At the r2SCAN level, Mg3Ni2IrIn3 in P-62m shows a free-carrier plasma frequency of 4.41 eV, an rms Fermi velocity ⟨v_F²⟩^(1/2) of 5.54 ×10⁵ m/s, a ρλ of 15.5 ×10⁻¹⁶ Ω m², a minimum plasma energy ħω_p of 4.33 eV, a largest principal plasma frequency of 4.45 eV and a ρλ product along the best axis of 12.9 ×10⁻¹⁶ Ω m². At the r2SCAN level, Zr2Rh3Sn2 in R3m shows a free-carrier plasma frequency of 1.69 eV, an rms Fermi velocity ⟨v_F²⟩^(1/2) of 2.01 ×10⁵ m/s, a ρλ of 36.3 ×10⁻¹⁶ Ω m², a minimum plasma energy ħω_p of 1.63 eV, a largest principal plasma frequency of 1.72 eV and a ρλ product along the best axis of 35.4 ×10⁻¹⁶ Ω m². At the r2SCAN level, Al2 Pt2 Ti1 in Pmmn, no. 59 shows a free-carrier plasma frequency of 3.65 eV, an rms Fermi velocity ⟨v_F²⟩^(1/2) of 4.25 ×10⁵ m/s, a ρλ of 16.7 ×10⁻¹⁶ Ω m², a minimum plasma energy ħω_p of 1.80 eV, a largest principal plasma frequency of 4.42 eV and a ρλ product along the best axis of 11.7 ×10⁻¹⁶ Ω m². At the r2SCAN level, In1 Pd1 Pt1 Sc1 in F-43m, no. 216 shows a free-carrier plasma frequency of 6.01 eV, an rms Fermi velocity ⟨v_F²⟩^(1/2) of 7.31 ×10⁵ m/s and a ρλ of 10.1 ×10⁻¹⁶ Ω m². At the r2SCAN level, B1 Pd2 Rh4 Sc2 in I4/mmm, no. 139 shows a free-carrier plasma frequency of 4.18 eV, an rms Fermi velocity ⟨v_F²⟩^(1/2) of 3.62 ×10⁵ m/s, a ρλ of 11.3 ×10⁻¹⁶ Ω m², a minimum plasma energy ħω_p of 3.75 eV, a largest principal plasma frequency of 4.38 eV and a ρλ product along the best axis of 10.4 ×10⁻¹⁶ Ω m². According to r2SCAN, Cu6 Sn1 Zn2 in C2/m, no. 12 has a free-carrier plasma frequency of 7.79 eV, an rms Fermi velocity ⟨v_F²⟩^(1/2) of 11.1 ×10⁵ m/s, a ρλ of 9.21 ×10⁻¹⁶ Ω m², a minimum plasma energy ħω_p of 7.43 eV, a largest principal plasma frequency of 8.07 eV and a ρλ product along the best axis of 8.77 ×10⁻¹⁶ Ω m². According to r2SCAN, Mo1 Pd2 Ti3 in Cmmm, no. 65 has a free-carrier plasma frequency of 3.43 eV, an rms Fermi velocity ⟨v_F²⟩^(1/2) of 2.79 ×10⁵ m/s, a ρλ of 12.6 ×10⁻¹⁶ Ω m², a minimum plasma energy ħω_p of 3.28 eV, a largest principal plasma frequency of 3.69 eV and a ρλ product along the best axis of 11.6 ×10⁻¹⁶ Ω m². According to r2SCAN, Al3 Pt4 Sc1 Sr2 in P-4m2, no. 115 has a free-carrier plasma frequency of 3.95 eV, an rms Fermi velocity ⟨v_F²⟩^(1/2) of 5.08 ×10⁵ m/s, a ρλ of 17.1 ×10⁻¹⁶ Ω m², a minimum plasma energy ħω_p of 2.33 eV, a largest principal plasma frequency of 4.55 eV and a ρλ product along the best axis of 13.0 ×10⁻¹⁶ Ω m². According to r2SCAN, Cu1 La2 S6 Sb1 in P2_1/c, no. 14 has a free-carrier plasma frequency of 0.46 eV, an rms Fermi velocity ⟨v_F²⟩^(1/2) of 2.06 ×10⁵ m/s, a ρλ of 585 ×10⁻¹⁶ Ω m², a minimum plasma energy ħω_p of 0.27 eV, a largest principal plasma frequency of 0.55 eV and a ρλ product along the best axis of 471 ×10⁻¹⁶ Ω m². At the r2SCAN level, Cu1 Ni2 Ti3 in Cmmm, no. 65 shows a free-carrier plasma frequency of 3.54 eV, an rms Fermi velocity ⟨v_F²⟩^(1/2) of 2.52 ×10⁵ m/s, a ρλ of 11.1 ×10⁻¹⁶ Ω m², a minimum plasma energy ħω_p of 3.10 eV, a largest principal plasma frequency of 3.87 eV and a ρλ product along the best axis of 9.64 ×10⁻¹⁶ Ω m². According to r2SCAN, La2CuN2F2 in I4/mmm has a free-carrier plasma frequency of 3.47 eV, an rms Fermi velocity ⟨v_F²⟩^(1/2) of 7.84 ×10⁵ m/s, a ρλ of 35.1 ×10⁻¹⁶ Ω m², a minimum plasma energy ħω_p of 0.02 eV, a largest principal plasma frequency of 4.25 eV and a ρλ product along the best axis of 23.4 ×10⁻¹⁶ Ω m². According to r2SCAN, Mn1 Pt6 Sc1 in P4/mmm, no. 123 has a free-carrier plasma frequency of 5.08 eV, an rms Fermi velocity ⟨v_F²⟩^(1/2) of 4.35 ×10⁵ m/s, a ρλ of 9.21 ×10⁻¹⁶ Ω m², a minimum plasma energy ħω_p of 4.65 eV, a largest principal plasma frequency of 5.28 eV and a ρλ product along the best axis of 8.78 ×10⁻¹⁶ Ω m². According to r²SCAN+U, Co1 O6 Pt2 in P-31m, no. 162 has a free-carrier plasma frequency of 0.89 eV, an rms Fermi velocity ⟨v_F²⟩^(1/2) of 1.46 ×10⁵ m/s, a ρλ of 98.3 ×10⁻¹⁶ Ω m², a minimum plasma energy ħω_p of 0.64 eV, a largest principal plasma frequency of 1.00 eV and a ρλ product along the best axis of 82.6 ×10⁻¹⁶ Ω m². According to r2SCAN, Ag1 Ba1 Ca1 Zn1 in F-43m, no. 216 has a free-carrier plasma frequency of 4.30 eV, an rms Fermi velocity ⟨v_F²⟩^(1/2) of 4.86 ×10⁵ m/s and a ρλ of 13.9 ×10⁻¹⁶ Ω m². At the r2SCAN level, Al1 Cu6 Sn1 in Pmm2, no. 25 shows a free-carrier plasma frequency of 7.79 eV, an rms Fermi velocity ⟨v_F²⟩^(1/2) of 10.3 ×10⁵ m/s, a ρλ of 8.64 ×10⁻¹⁶ Ω m², a minimum plasma energy ħω_p of 7.38 eV, a largest principal plasma frequency of 8.34 eV and a ρλ product along the best axis of 7.92 ×10⁻¹⁶ Ω m². According to r2SCAN, Yb3TaO6 in C2/m has a free-carrier plasma frequency of 0.38 eV, an rms Fermi velocity ⟨v_F²⟩^(1/2) of 0.22 ×10⁵ m/s, a ρλ of 84.8 ×10⁻¹⁶ Ω m², a minimum plasma energy ħω_p of 0.27 eV, a largest principal plasma frequency of 0.51 eV and a ρλ product along the best axis of 51.9 ×10⁻¹⁶ Ω m². According to r2SCAN, Au5 Cu4 Zn1 in P4/mmm, no. 123 has a free-carrier plasma frequency of 8.15 eV, an rms Fermi velocity ⟨v_F²⟩^(1/2) of 11.5 ×10⁵ m/s, a ρλ of 8.80 ×10⁻¹⁶ Ω m², a minimum plasma energy ħω_p of 7.94 eV, a largest principal plasma frequency of 8.25 eV and a ρλ product along the best axis of 8.24 ×10⁻¹⁶ Ω m². At the r2SCAN level, Heusler Ni2HfSn shows a free-carrier plasma frequency of 4.17 eV, an rms Fermi velocity ⟨v_F²⟩^(1/2) of 4.71 ×10⁵ m/s and a ρλ of 13.6 ×10⁻¹⁶ Ω m². At the r2SCAN level, Ca2 O6 Rh1 Sc1 in P2_1/c, no. 14 shows a free-carrier plasma frequency of 1.65 eV, an rms Fermi velocity ⟨v_F²⟩^(1/2) of 1.80 ×10⁵ m/s, a ρλ of 36.1 ×10⁻¹⁶ Ω m², a minimum plasma energy ħω_p of 1.54 eV, a largest principal plasma frequency of 1.72 eV and a ρλ product along the best axis of 32.6 ×10⁻¹⁶ Ω m². At the r2SCAN level, Ni1 Pd1 Te2 in P-1, no. 2 shows a free-carrier plasma frequency of 3.62 eV, an rms Fermi velocity ⟨v_F²⟩^(1/2) of 4.84 ×10⁵ m/s, a ρλ of 19.5 ×10⁻¹⁶ Ω m², a minimum plasma energy ħω_p of 2.77 eV, a largest principal plasma frequency of 4.22 eV and a ρλ product along the best axis of 14.7 ×10⁻¹⁶ Ω m². According to r2SCAN, Ge1 Ir1 Mg1 in Pnma, no. 62 has a free-carrier plasma frequency of 4.20 eV, an rms Fermi velocity ⟨v_F²⟩^(1/2) of 5.55 ×10⁵ m/s, a ρλ of 16.4 ×10⁻¹⁶ Ω m², a minimum plasma energy ħω_p of 3.23 eV, a largest principal plasma frequency of 5.43 eV and a ρλ product along the best axis of 10.3 ×10⁻¹⁶ Ω m². At the r2SCAN level, La2FeRu3 in R-3m shows a free-carrier plasma frequency of 3.83 eV, an rms Fermi velocity ⟨v_F²⟩^(1/2) of 3.40 ×10⁵ m/s, a ρλ of 12.7 ×10⁻¹⁶ Ω m², a minimum plasma energy ħω_p of 3.06 eV, a largest principal plasma frequency of 4.16 eV and a ρλ product along the best axis of 11.1 ×10⁻¹⁶ Ω m². At the r2SCAN level, Au1 C2 S1 Ti4 in P-6m2, no. 187 shows a free-carrier plasma frequency of 3.11 eV, an rms Fermi velocity ⟨v_F²⟩^(1/2) of 2.87 ×10⁵ m/s, a ρλ of 16.4 ×10⁻¹⁶ Ω m², a minimum plasma energy ħω_p of 2.57 eV, a largest principal plasma frequency of 3.35 eV and a ρλ product along the best axis of 14.1 ×10⁻¹⁶ Ω m². According to r2SCAN, Ag5 Sr2 Zn12 in R-3m, no. 166 has a free-carrier plasma frequency of 4.58 eV, an rms Fermi velocity ⟨v_F²⟩^(1/2) of 5.87 ×10⁵ m/s, a ρλ of 15.5 ×10⁻¹⁶ Ω m², a minimum plasma energy ħω_p of 4.38 eV, a largest principal plasma frequency of 4.97 eV and a ρλ product along the best axis of 13.7 ×10⁻¹⁶ Ω m². At the r2SCAN level, Cs2 O12 Te3 U1 in R-3m, no. 166 shows a free-carrier plasma frequency of 1.97 eV, an rms Fermi velocity ⟨v_F²⟩^(1/2) of 5.26 ×10⁵ m/s, a ρλ of 66.6 ×10⁻¹⁶ Ω m², a minimum plasma energy ħω_p of 0.54 eV, a largest principal plasma frequency of 2.38 eV and a ρλ product along the best axis of 45.5 ×10⁻¹⁶ Ω m². At the r2SCAN level, Sc6Ru5Ir in Immm shows a free-carrier plasma frequency of 6.72 eV, an rms Fermi velocity ⟨v_F²⟩^(1/2) of 6.79 ×10⁵ m/s, a ρλ of 8.05 ×10⁻¹⁶ Ω m², a minimum plasma energy ħω_p of 6.48 eV, a largest principal plasma frequency of 7.11 eV and a ρλ product along the best axis of 7.17 ×10⁻¹⁶ Ω m². According to r2SCAN, Bi2 Ru1 Sc3 Zr3 in P-62m, no. 189 has a free-carrier plasma frequency of 2.43 eV, an rms Fermi velocity ⟨v_F²⟩^(1/2) of 2.18 ×10⁵ m/s, a ρλ of 20.2 ×10⁻¹⁶ Ω m², a minimum plasma energy ħω_p of 1.79 eV, a largest principal plasma frequency of 3.37 eV and a ρλ product along the best axis of 11.6 ×10⁻¹⁶ Ω m². At the r2SCAN level, As2 Rh3 Sr1 in C2/m, no. 12 shows a free-carrier plasma frequency of 2.32 eV, an rms Fermi velocity ⟨v_F²⟩^(1/2) of 2.85 ×10⁵ m/s, a ρλ of 28.4 ×10⁻¹⁶ Ω m², a minimum plasma energy ħω_p of 1.38 eV, a largest principal plasma frequency of 3.06 eV and a ρλ product along the best axis of 16.3 ×10⁻¹⁶ Ω m². At the r2SCAN level, As2 Au1 Sm1 in Cmce, no. 64 shows a free-carrier plasma frequency of 3.48 eV, an rms Fermi velocity ⟨v_F²⟩^(1/2) of 8.49 ×10⁵ m/s, a ρλ of 37.3 ×10⁻¹⁶ Ω m², a minimum plasma energy ħω_p of 1.10 eV, a largest principal plasma frequency of 5.47 eV and a ρλ product along the best axis of 16.5 ×10⁻¹⁶ Ω m². At the r2SCAN level, Cr3 Mn2 V3 in Pmmm, no. 47 shows a free-carrier plasma frequency of 4.09 eV, an rms Fermi velocity ⟨v_F²⟩^(1/2) of 4.15 ×10⁵ m/s, a ρλ of 13.5 ×10⁻¹⁶ Ω m², a minimum plasma energy ħω_p of 3.66 eV, a largest principal plasma frequency of 4.77 eV and a ρλ product along the best axis of 10.4 ×10⁻¹⁶ Ω m². At the r2SCAN level, Al9 Sc2 Y1 in P4/mmm, no. 123 shows a free-carrier plasma frequency of 5.67 eV, an rms Fermi velocity ⟨v_F²⟩^(1/2) of 8.75 ×10⁵ m/s, a ρλ of 14.2 ×10⁻¹⁶ Ω m², a minimum plasma energy ħω_p of 5.49 eV, a largest principal plasma frequency of 5.76 eV and a ρλ product along the best axis of 13.7 ×10⁻¹⁶ Ω m². At the r2SCAN level, As2 Ca1 Ni1 Rh1 in P4/nmm, no. 129 shows a free-carrier plasma frequency of 3.75 eV, an rms Fermi velocity ⟨v_F²⟩^(1/2) of 3.74 ×10⁵ m/s, a ρλ of 15.0 ×10⁻¹⁶ Ω m², a minimum plasma energy ħω_p of 2.55 eV, a largest principal plasma frequency of 4.22 eV and a ρλ product along the best axis of 11.9 ×10⁻¹⁶ Ω m².